Calculated properties

initially bare In0.5Ga0.5As(110), after adsorbing 16.5 Cl per nm², reaction Cl(g) → Cl(surface), 1.46 nm² cell; RPBE//r2SCAN+rVV10 (remark: r2SCAN+rVV10 missed its lab check on metals; a rebuilt layer, which a real surface needn't reach; the alloy is an ordered stand-in); mean reaction energy (from zero up to this coverage) -2.42 eV